DFT results

Within hybrid DFT (HSE06), a (11-20)-oriented surface of Cd2HgSSe2 (space group #156) (6.4-Å-thick slab) is found to have an ionization potential of 6.09 eV.